Computed values

compound	system	method	remark	result
Ta(NMe2)5 adsorbed on aminated monoclinic HfO2(001), with 3.8 bridging NH2 and 3.8 bridging OH per nm²	molecular adsorbate, areal density 0.95 nm⁻²	r²SCAN+rVV10	the surface is metastable, as it has a lower form	E_def,surf 0.01 eV; energy cost of distorting the adsorbate from its free geometry to its adsorbed geometry 0.07 eV; interaction energy of adsorbate and substrate frozen in their adsorbed geometries -1.18 eV; adsorption energy contribution from nonlocal vdW correlation -0.89 eV
hydroxyl-terminated α-Al2O3(0001) at a bridging OH coverage of 15.3 nm⁻²	surface O atom (bonded to H and 2 Al, and to Al of the adsorbate; donating 2 H bonds to O; 0.1 Å above the adsorbate-free surface's top heavy atom) beside intact adsorbed Al(OMe)3, coverage 0.73 × 10¹⁴ cm⁻²	r²SCAN ΔSCF on r²SCAN+rVV10 geometries	its lab check passed, but had no case like this	O 1s BE (vs. E_vac of the adsorbate-free surface, one-point calibration to experiment) 536.82 eV; ΔEB(O 1s) relative to the substrate line 2.58 eV; ΔBE_initial(O 1s) vs. substrate peak 1.98 eV; O 1s final-state shift vs. the substrate line 0.60 eV
m-zirconium oxide	selenium substitutional on oxygen, charge -1, spin 1/2, on the O site with 3 Zr at a mean 2.09 Å, about C1 symmetry, nucleus: Zr with 7 O at 2.04 to 2.34 Å and 1 Se at 3.42 Å, 4.03 Å from the atom with the most spin	HSE06 hybrid DFT	hardly checked against measurements for such a metal; much of the isotropic part may be the PAW potential's error; the isotropic part is numerically unsure by about 3 MHz; the orbital term is left out, and may be large; the isotropic part lacks core polarization	zirconium-91 principal hyperfine coupling (smallest in magnitude) 1.74 MHz; A(⁹¹Zr) principal value (middle in magnitude) 2.98 MHz; A(⁹¹Zr) principal value (largest in magnitude) 4.92 MHz
Mo(C6H6)2(g) + 4 SiH3Cl(g) → MoSi2(s) + 2 C6H6(g) + 2 SiCl2(g) + 6 H2(g)	-	r²SCAN+rVV10//rev-vdW-DF2	this method missed its lab check, putting depositions too far uphill	reaction energy (electronic) 0.04 eV
the first transition state in the aqueous cleavage of the Si-N bond of Si(NH2)2(OH)-NHSiH3 (a cluster model of silicon nitride) by F⁻	6 further explicit waters, etchant at 1 mol/L, associative path; at this point: Si-F forms	B3LYP-D4/C-PCM	-	length of the Si–N bond to the leaving group 1.733 Å; abs(ν_imag) 112 cm-1; Si-F distance (forming bond) 2.153 Å; angle θ between the incipient bond and the bond to the leaving group (LG) 83 deg
Cl-doped amorphous In-Zn-O (one Cl_O, In:Zn = 1:3)	-	HISS	a learned potential made the glass; not checked against measurements; a lower hop is often missed; one hop doesn't show how mobile it is	σ(Ea) over sites, lowest single hop of Cl, q = +1 0.90 eV
Si-alloyed polar Pca2₁ Hf0.25Zr0.75O2 with Si on 3.12% of cation sites	fully relaxed, one Zr24Hf7SiO64 special quasirandom structure (SQS), single-domain, x_1 along the long axis and x_3 along P, with P referenced to fluorite	r²SCAN+rVV10	-	clamped-ion e33 0.62 C/m²; internal-strain term of e33 -2.34 C/m²; clamped-ion elastic constant C33 438 GPa
tetragonal (P42/nmc) HfO2:Sc with Sc at a cation-site fraction of 6.25% and compensating V_O at an O-site fraction of 1.56%	in-plane lattice fixed to the polar phase's (111) plane at -2% biaxial strain, most stable orientation of this phase, one Hf30Sc2O63 special quasirandom structure	r²SCAN+rVV10	this method missed its lab check; the tetragonal cell is distorted, and is tetragonal only on average	energy relative to the polar o-phase (Pca2_1) film 24.5 meV per formula unit
Pd at an Ru site in a-Ru72B28	unweighted average over sites	PBEsol on r²SCAN geometries	not checked against measurements; a learned potential made the glass; sites were chosen for an easy hop of the host's atom	migration barrier into a neighboring Ru vacancy 0.59 eV
(101)-oriented alpha-cristobalite SiO2 with a silanol number of 4.9 OH/nm2 (all single silanols)	reaction O-InMe2* + N2O → O-InMe(OMe)* + N2 (oxidant's insertion; following O-H* + InMe3 → O-InMe2* + CH4; the grafted In is bonded to one O and one OH of the surface), computational cell spanning 1.63 nm^2	transition-state theory on rev-vdW-DF2//r²SCAN+rVV10	not checked against measurements	log10 surface reaction rate constant (s⁻¹, from the adsorbed state, 300 °C) -4.2; log10 surface reaction rate constant (s⁻¹, from the adsorbed state, 400 °C) -1.8
arsenic on the gallium site near the interface of Al2O3 on cation-terminated In0.5Ga0.5As(001)	IF 1, upper cation-terminated (001) In0.5Ga0.5As face against Al2O3, depth 0.6 Å in In0.5Ga0.5As, NN: 2 As, 2 O	TASK	one site in one model; shallow levels aren't counted	charge state stable throughout the band gap of In0.5Ga0.5As 0.00 e
reaction Al(CH3CH(CH2)CH3)2(Me-amd)* → Al(CH3CH(CH2)CH3)2* + Me-amd* on Al/Cu-terminated θ-CuAl2(101)	Me-amd: N,N'-dimethylacetamidinate	harmonic transition-state theory on rev-vdW-DF2	this method missed its lab check on barriers	log10 of the forward rate coefficient in s⁻¹ at 200 °C 10.9; log10 of the forward rate coefficient in s⁻¹ at 300 °C 11.4; log10 of the forward rate coefficient in s⁻¹ at 400 °C 11.7; base-10 logarithm of the per-site reverse rate constant in s⁻¹ at 300 °C and unit coverages 10.6; log10 of the reaction probability per gas-surface collision at 300 °C 0.0